{"compound": "PbInAlF6", "space_group": "P312", "method": "DFT (PBEsol)", "remark": "doubtful: the cell is unstable against strain in DFT", "elastic tensor component C11 [GPa]": 63.87, "elastic tensor component C12 [GPa]": 64.54, "elastic tensor component C13 [GPa]": 19.79, "elastic tensor component C33 [GPa]": 28.70, "elastic tensor component C44 [GPa]": 6.89}
{"compound": "Cd2SnGeS6", "space_group": "R3", "method": "rev-vdW-DF2", "volume per atom [Å3/atom]": 21}
{"compound": "BeAs2", "space_group": "C2/c", "method": "hybrid DFT (HSE06)", "shortest As nearest-neighbour distance [Å]": 2.202, "longest As bond length in the first coordination shell [Å]": 2.430}
{"compound": "Mn4GeC2As", "space_group": "P-6m2", "method": "DFT (r2SCAN)", "DOS near E_F (about ±0.2 eV) [states/eV per atom]": 0.485, "spin polarization P close to the Fermi level [%]": 1.28, "highest spin magnetic moment among all atomic sites [Bohr magnetons]": 2.451}
{"compound": "Zn2LaBiO6", "space_group": "R-3", "system": "under +3.6% shear between [11-20] and [1-100]", "method": "GW (G0W0 from r²SCAN)", "computed min. direct gap [eV]": 3.675}
{"compound": "Hf4AgIn3", "space_group": "I4/mmm", "system": "biaxially strained by +2% in the (100) plane", "method": "optB88-vdW", "computed bandgap energy [eV]": 0.0}
{"compound": "Ce2O2Cl5", "space_group": "Cmmm", "method": "r²SCAN+SOC", "DOS near E_F (about ±0.2 eV) [states/eV per atom]": 0.658}
{"compound": "rock-salt TiC", "space_group": "Fm-3m", "method": "SCAN", "DOS near E_F (about ±0.2 eV) [states/eV per atom]": 0.128}